DFT results

At the HSEsol level, a two-dimensional (2D) nanosheet of cadmium chloride (in-plane strain ε$_{xx}$ = ε$_{yy}$ = +0.8%) shows a CBM depth below vacuum of 3.6 eV.
According to HSE06+D3(BJ), a two-dimensional (2D) nanosheet of CdI2-type magnesium iodide (2 layers thick) has a CBM depth below vacuum of 2.5 eV.
At the HSE06 level, AuCu$_3$OS(11$\bar{2}$0) surface (space group R3m) (film 13.1 angstroms in thickness) shows a CBM depth below vacuum of 3.8 eV.
According to HSE06@PBE, the (10-11) surface of C (space group R-3) (3.9 Å film, hydrogen-capped) has a CBM depth below vacuum of 0.8 eV.